ordered HgAs0.75P1.25 (P1, triclinic) was studied in AMSET without the carriers' screening of phonons (r2SCAN's bands fitted to HSE06's, with spin-orbit coupling), where its p-type carrier mobility at 600 K computed with AMSET equals 48 cm²/Vs, its p-type PF_max (AMSET, 600 K) equals 15.1 μW/(cm K²), its AMSET-predicted Seebeck coefficient α at n_h = 10¹⁹ cm⁻³ and T = 600 K equals 333 μV K⁻¹, its dimensionless figure of merit at 600 K, optimized over hole concentration, for an assumed phonon thermal conductivity equals 0.55, its hole mobility μ_h at 600 K along the second-highest-mobility axis (AMSET) equals 48 cm²/Vs and its polar optical phonon scattering rate of holes in the pure crystal at 600 K equals 63.7 per ps. RaBaCe2As4 (Imma) (temperature: 600, bands: hse06, carriers: holes, doping: 19) was studied in AMSET without the carriers' screening of phonons (r2SCAN's bands fitted to HSE06's, with spin-orbit coupling), where its p-type carrier mobility at 600 K computed with AMSET equals 7 cm²/Vs, its hole mobility μ_h at 600 K along the second-highest-mobility axis (AMSET) equals 7 cm²/Vs, its polar optical phonon (POP) fraction of intrinsic hole scattering at 600 K equals 95 %, its polar optical phonon scattering rate of holes in the pure crystal at 600 K equals 183.2 per ps, its μ_p from AMSET at 600 K and 10¹⁹ holes/cm³ equals 7 cm²/Vs and its σ (p = 10¹⁹ cm⁻³, 600 K, AMSET) equals 11 S/cm. Hg2As3P (P212121) (temperature: 600, bands: hse06, carriers: holes, doping: 19) was studied in AMSET without the carriers' screening of phonons (r2SCAN's bands fitted to HSE06's, with spin-orbit coupling), where its p-type carrier mobility at 600 K computed with AMSET equals 32 cm²/Vs, its hole mobility μ_h at 600 K along the second-highest-mobility axis (AMSET) equals 25 cm²/Vs, its polar optical phonon (POP) fraction of intrinsic hole scattering at 600 K equals 93 %, its polar optical phonon scattering rate of holes in the pure crystal at 600 K equals 93.0 per ps, its μ_p from AMSET at 600 K and 10¹⁹ holes/cm³ equals 29 cm²/Vs and its σ (p = 10¹⁹ cm⁻³, 600 K, AMSET) equals 46 S/cm. stannite CuZn2GaSe4 was studied in AMSET without the carriers' screening of phonons (r2SCAN's bands fitted to HSE06's, with spin-orbit coupling), where its p-type carrier mobility at 600 K computed with AMSET equals 19 cm²/Vs, its p-type PF_max (AMSET, 600 K) equals 16.4 μW/(cm K²), its AMSET-predicted Seebeck coefficient α at n_h = 10¹⁹ cm⁻³ and T = 600 K equals 418 μV K⁻¹, its dimensionless figure of merit at 600 K, optimized over hole concentration, for an assumed phonon thermal conductivity equals 0.57, its hole mobility μ_h at 600 K along the second-highest-mobility axis (AMSET) equals 18 cm²/Vs and its polar optical phonon scattering rate of holes in the pure crystal at 600 K equals 111.5 per ps. Within AMSET without the carriers' screening of phonons (r2SCAN's bands fitted to HSE06's, with spin-orbit coupling), Cu2GeO3 (Cmc2_1, orthorhombic) (temperature: 600, bands: hse06, carriers: holes, doping: 19) is found to have a p-type carrier mobility at 600 K computed with AMSET of 2 cm²/Vs, a hole mobility μ_h at 600 K along the second-highest-mobility axis (AMSET) of 2 cm²/Vs, a polar optical phonon (POP) fraction of intrinsic hole scattering at 600 K of 96 %, a polar optical phonon scattering rate of holes in the pure crystal at 600 K of 436.5 per ps, a μ_p from AMSET at 600 K and 10¹⁹ holes/cm³ of 2 cm²/Vs and a σ (p = 10¹⁹ cm⁻³, 600 K, AMSET) of 3 S/cm. Within AMSET without the carriers' screening of phonons (r2SCAN's bands fitted to HSE06's, with spin-orbit coupling), LuCu2InTe4 (I-4, tetragonal) (temperature: 600, bands: hse06, carriers: holes, doping: 19) is found to have a p-type carrier mobility at 600 K computed with AMSET of 12 cm²/Vs, a hole mobility μ_h at 600 K along the second-highest-mobility axis (AMSET) of 11 cm²/Vs, a polar optical phonon (POP) fraction of intrinsic hole scattering at 600 K of 92 %, a polar optical phonon scattering rate of holes in the pure crystal at 600 K of 91.4 per ps, a μ_p from AMSET at 600 K and 10¹⁹ holes/cm³ of 10 cm²/Vs and a σ (p = 10¹⁹ cm⁻³, 600 K, AMSET) of 15 S/cm. Within AMSET without the carriers' screening of phonons (r2SCAN's bands fitted to HSE06's, with spin-orbit coupling), NaPb4LaSe6 (I4_1/amd, tetragonal) (temperature: 600, bands: hse06, carriers: holes, doping: 19) is found to have a p-type carrier mobility at 600 K computed with AMSET of 34 cm²/Vs, a hole mobility μ_h at 600 K along the second-highest-mobility axis (AMSET) of 51 cm²/Vs, a polar optical phonon (POP) fraction of intrinsic hole scattering at 600 K of 98 %, a polar optical phonon scattering rate of holes in the pure crystal at 600 K of 144.4 per ps, a μ_p from AMSET at 600 K and 10¹⁹ holes/cm³ of 32 cm²/Vs and a σ (p = 10¹⁹ cm⁻³, 600 K, AMSET) of 51 S/cm. Within AMSET without the carriers' screening of phonons (r2SCAN's bands fitted to HSE06's, with spin-orbit coupling), Ag2GeTe2Se (Cmc2_1, orthorhombic) (temperature: 600, bands: hse06, carriers: holes, doping: 19) is found to have a p-type carrier mobility at 600 K computed with AMSET of 17 cm²/Vs, a hole mobility μ_h at 600 K along the second-highest-mobility axis (AMSET) of 17 cm²/Vs, a polar optical phonon (POP) fraction of intrinsic hole scattering at 600 K of 74 %, a polar optical phonon scattering rate of holes in the pure crystal at 600 K of 68.2 per ps, a μ_p from AMSET at 600 K and 10¹⁹ holes/cm³ of 15 cm²/Vs and a σ (p = 10¹⁹ cm⁻³, 600 K, AMSET) of 23 S/cm. Within AMSET without the carriers' screening of phonons (r2SCAN's bands fitted to HSE06's, with spin-orbit coupling), Lu3YC3 (R3c, rhombohedral) (temperature: 600, bands: hse06, carriers: holes, doping: 19) is found to have a p-type carrier mobility at 600 K computed with AMSET of 49 cm²/Vs, a hole mobility μ_h at 600 K along the second-highest-mobility axis (AMSET) of 51 cm²/Vs, a polar optical phonon (POP) fraction of intrinsic hole scattering at 600 K of 96 %, a polar optical phonon scattering rate of holes in the pure crystal at 600 K of 99.8 per ps, a μ_p from AMSET at 600 K and 10¹⁹ holes/cm³ of 45 cm²/Vs and a σ (p = 10¹⁹ cm⁻³, 600 K, AMSET) of 72 S/cm. HgP2 (Pna21) (temperature: 600, bands: hse06, carriers: holes, doping: 19) was studied in AMSET without the carriers' screening of phonons (r2SCAN's bands fitted to HSE06's, with spin-orbit coupling), where its p-type carrier mobility at 600 K computed with AMSET equals 25 cm²/Vs, its hole mobility μ_h at 600 K along the second-highest-mobility axis (AMSET) equals 25 cm²/Vs, its polar optical phonon (POP) fraction of intrinsic hole scattering at 600 K equals 93 %, its polar optical phonon scattering rate of holes in the pure crystal at 600 K equals 102.6 per ps, its μ_p from AMSET at 600 K and 10¹⁹ holes/cm³ equals 21 cm²/Vs and its σ (p = 10¹⁹ cm⁻³, 600 K, AMSET) equals 34 S/cm. Within AMSET without the carriers' screening of phonons (r2SCAN's bands fitted to HSE06's, with spin-orbit coupling), ordered PbTe0.75S0.25 (R-3m, rhombohedral) (temperature: 600, bands: hse06, carriers: holes, doping: 19) is found to have a p-type carrier mobility at 600 K computed with AMSET of 112 cm²/Vs, a hole mobility μ_h at 600 K along the second-highest-mobility axis (AMSET) of 130 cm²/Vs, a polar optical phonon (POP) fraction of intrinsic hole scattering at 600 K of 97 %, a polar optical phonon scattering rate of holes in the pure crystal at 600 K of 107.9 per ps, a μ_p from AMSET at 600 K and 10¹⁹ holes/cm³ of 95 cm²/Vs and a σ (p = 10¹⁹ cm⁻³, 600 K, AMSET) of 154 S/cm. TlYTe2 (R-3m) (temperature: 600, bands: hse06, carriers: holes, doping: 19) was studied in AMSET without the carriers' screening of phonons (r2SCAN's bands fitted to HSE06's, with spin-orbit coupling), where its p-type carrier mobility at 600 K computed with AMSET equals 54 cm²/Vs, its hole mobility μ_h at 600 K along the second-highest-mobility axis (AMSET) equals 48 cm²/Vs, its polar optical phonon (POP) fraction of intrinsic hole scattering at 600 K equals 98 %, its polar optical phonon scattering rate of holes in the pure crystal at 600 K equals 152.9 per ps, its μ_p from AMSET at 600 K and 10¹⁹ holes/cm³ equals 50 cm²/Vs and its σ (p = 10¹⁹ cm⁻³, 600 K, AMSET) equals 80 S/cm. CuAuWTe4 (P-42c, tetragonal) (temperature: 600, bands: hse06, carriers: holes, doping: 19) was studied in AMSET without the carriers' screening of phonons (r2SCAN's bands fitted to HSE06's, with spin-orbit coupling), where its p-type carrier mobility at 600 K computed with AMSET equals 75 cm²/Vs, its hole mobility μ_h at 600 K along the second-highest-mobility axis (AMSET) equals 91 cm²/Vs, its polar optical phonon (POP) fraction of intrinsic hole scattering at 600 K equals 91 %, its polar optical phonon scattering rate of holes in the pure crystal at 600 K equals 35.9 per ps, its μ_p from AMSET at 600 K and 10¹⁹ holes/cm³ equals 50 cm²/Vs and its σ (p = 10¹⁹ cm⁻³, 600 K, AMSET) equals 80 S/cm. Within AMSET without the carriers' screening of phonons (r2SCAN's bands fitted to HSE06's, with spin-orbit coupling), Na2MgSi (P4/nmm, tetragonal) is found to have a p-type carrier mobility at 600 K computed with AMSET of 31 cm²/Vs, a p-type PF_max (AMSET, 600 K) of 29.6 μW/(cm K²), an AMSET-predicted Seebeck coefficient α at n_h = 10¹⁹ cm⁻³ and T = 600 K of 415 μV K⁻¹, a dimensionless figure of merit at 600 K, optimized over hole concentration, for an assumed phonon thermal conductivity of 0.83, a hole mobility μ_h at 600 K along the second-highest-mobility axis (AMSET) of 38 cm²/Vs and a polar optical phonon scattering rate of holes in the pure crystal at 600 K of 106.8 per ps. Within AMSET without the carriers' screening of phonons (r2SCAN's bands fitted to HSE06's, with spin-orbit coupling), GaSi2AsTe6 (R3, rhombohedral) (temperature: 600, bands: hse06, carriers: holes, doping: 19) is found to have a p-type carrier mobility at 600 K computed with AMSET of 16 cm²/Vs, a hole mobility μ_h at 600 K along the second-highest-mobility axis (AMSET) of 22 cm²/Vs, a polar optical phonon (POP) fraction of intrinsic hole scattering at 600 K of 89 %, a polar optical phonon scattering rate of holes in the pure crystal at 600 K of 120.6 per ps, a μ_p from AMSET at 600 K and 10¹⁹ holes/cm³ of 14 cm²/Vs and a σ (p = 10¹⁹ cm⁻³, 600 K, AMSET) of 22 S/cm. NaCu2VO4 (I-42m, tetragonal) (temperature: 600, bands: hse06, carriers: holes, doping: 19) was studied in AMSET without the carriers' screening of phonons (r2SCAN's bands fitted to HSE06's, with spin-orbit coupling), where its p-type carrier mobility at 600 K computed with AMSET equals 1 cm²/Vs, its hole mobility μ_h at 600 K along the second-highest-mobility axis (AMSET) equals 1 cm²/Vs, its polar optical phonon (POP) fraction of intrinsic hole scattering at 600 K equals 86 %, its polar optical phonon scattering rate of holes in the pure crystal at 600 K equals 303.6 per ps, its μ_p from AMSET at 600 K and 10¹⁹ holes/cm³ equals 1 cm²/Vs and its σ (p = 10¹⁹ cm⁻³, 600 K, AMSET) equals 2 S/cm. HgZnSn2P4 (I-42m) (temperature: 600, bands: hse06, carriers: holes, doping: 19) was studied in AMSET without the carriers' screening of phonons (r2SCAN's bands fitted to HSE06's, with spin-orbit coupling), where its p-type carrier mobility at 600 K computed with AMSET equals 77 cm²/Vs, its hole mobility μ_h at 600 K along the second-highest-mobility axis (AMSET) equals 78 cm²/Vs, its polar optical phonon (POP) fraction of intrinsic hole scattering at 600 K equals 90 %, its polar optical phonon scattering rate of holes in the pure crystal at 600 K equals 42.5 per ps, its μ_p from AMSET at 600 K and 10¹⁹ holes/cm³ equals 58 cm²/Vs and its σ (p = 10¹⁹ cm⁻³, 600 K, AMSET) equals 93 S/cm. GeSbTe3 (R-3, rhombohedral) (temperature: 600, bands: hse06, carriers: holes, doping: 19) was studied in AMSET without the carriers' screening of phonons (r2SCAN's bands fitted to HSE06's, with spin-orbit coupling), where its p-type carrier mobility at 600 K computed with AMSET equals 22 cm²/Vs, its hole mobility μ_h at 600 K along the second-highest-mobility axis (AMSET) equals 24 cm²/Vs, its polar optical phonon (POP) fraction of intrinsic hole scattering at 600 K equals 85 %, its polar optical phonon scattering rate of holes in the pure crystal at 600 K equals 109.3 per ps, its μ_p from AMSET at 600 K and 10¹⁹ holes/cm³ equals 21 cm²/Vs and its σ (p = 10¹⁹ cm⁻³, 600 K, AMSET) equals 34 S/cm. BaSrMgP2 (Cmc2_1, orthorhombic) was studied in AMSET without the carriers' screening of phonons (r2SCAN's bands fitted to HSE06's, with spin-orbit coupling), where its p-type carrier mobility at 600 K computed with AMSET equals 6 cm²/Vs, its p-type PF_max (AMSET, 600 K) equals 4.9 μW/(cm K²), its AMSET-predicted Seebeck coefficient α at n_h = 10¹⁹ cm⁻³ and T = 600 K equals 402 μV K⁻¹, its dimensionless figure of merit at 600 K, optimized over hole concentration, for an assumed phonon thermal conductivity equals 0.23, its hole mobility μ_h at 600 K along the second-highest-mobility axis (AMSET) equals 3 cm²/Vs and its polar optical phonon scattering rate of holes in the pure crystal at 600 K equals 258.1 per ps. Within AMSET without the carriers' screening of phonons (r2SCAN's bands fitted to HSE06's, with spin-orbit coupling), CaSb2Te4 (R-3m, rhombohedral) (temperature: 600, bands: hse06, carriers: holes, doping: 19) is found to have a p-type carrier mobility at 600 K computed with AMSET of 24 cm²/Vs, a hole mobility μ_h at 600 K along the second-highest-mobility axis (AMSET) of 31 cm²/Vs, a polar optical phonon (POP) fraction of intrinsic hole scattering at 600 K of 94 %, a polar optical phonon scattering rate of holes in the pure crystal at 600 K of 138.3 per ps, a μ_p from AMSET at 600 K and 10¹⁹ holes/cm³ of 21 cm²/Vs and a σ (p = 10¹⁹ cm⁻³, 600 K, AMSET) of 34 S/cm. Within AMSET without the carriers' screening of phonons (r2SCAN's bands fitted to HSE06's, with spin-orbit coupling), Ag2AuTaTe4 (P-42m, tetragonal) (temperature: 600, bands: hse06, carriers: holes, doping: 19) is found to have a p-type carrier mobility at 600 K computed with AMSET of 109 cm²/Vs, a hole mobility μ_h at 600 K along the second-highest-mobility axis (AMSET) of 90 cm²/Vs, a polar optical phonon (POP) fraction of intrinsic hole scattering at 600 K of 94 %, a polar optical phonon scattering rate of holes in the pure crystal at 600 K of 29.7 per ps, a μ_p from AMSET at 600 K and 10¹⁹ holes/cm³ of 71 cm²/Vs and a σ (p = 10¹⁹ cm⁻³, 600 K, AMSET) of 114 S/cm. Cu2SiTe3 (Cmc2_1, orthorhombic) (temperature: 600, bands: hse06, carriers: holes, doping: 19) was studied in AMSET without the carriers' screening of phonons (r2SCAN's bands fitted to HSE06's, with spin-orbit coupling), where its p-type carrier mobility at 600 K computed with AMSET equals 201 cm²/Vs, its hole mobility μ_h at 600 K along the second-highest-mobility axis (AMSET) equals 246 cm²/Vs, its polar optical phonon (POP) fraction of intrinsic hole scattering at 600 K equals 88 %, its polar optical phonon scattering rate of holes in the pure crystal at 600 K equals 15.6 per ps, its μ_p from AMSET at 600 K and 10¹⁹ holes/cm³ equals 115 cm²/Vs and its σ (p = 10¹⁹ cm⁻³, 600 K, AMSET) equals 184 S/cm. Within AMSET without the carriers' screening of phonons (r2SCAN's bands fitted to HSE06's, with spin-orbit coupling), tetragonal CsN3 (temperature: 600, bands: hse06, carriers: holes, doping: 19) is found to have a p-type carrier mobility at 600 K computed with AMSET of 0.0 cm²/Vs, a hole mobility μ_h at 600 K along the second-highest-mobility axis (AMSET) of 0.0 cm²/Vs, a polar optical phonon (POP) fraction of intrinsic hole scattering at 600 K of 98 %, a polar optical phonon scattering rate of holes in the pure crystal at 600 K of 2853.4 per ps, a μ_p from AMSET at 600 K and 10¹⁹ holes/cm³ of 0.0 cm²/Vs and a σ (p = 10¹⁹ cm⁻³, 600 K, AMSET) of 0.00 S/cm. Within AMSET without the carriers' screening of phonons (r2SCAN's bands fitted to HSE06's, with spin-orbit coupling), stibnite Sb2S3 is found to have a p-type carrier mobility at 600 K computed with AMSET of 4 cm²/Vs, a p-type PF_max (AMSET, 600 K) of 4.2 μW/(cm K²), an AMSET-predicted Seebeck coefficient α at n_h = 10¹⁹ cm⁻³ and T = 600 K of 411 μV K⁻¹, a dimensionless figure of merit at 600 K, optimized over hole concentration, for an assumed phonon thermal conductivity of 0.20, a hole mobility μ_h at 600 K along the second-highest-mobility axis (AMSET) of 4 cm²/Vs and a polar optical phonon scattering rate of holes in the pure crystal at 600 K of 356.7 per ps.